Q: What does BEEF-vdW give for titanium oxybromide (#59)?
A: The density of states within about 0.2 eV of the Fermi energy is 0.641 states/eV per atom.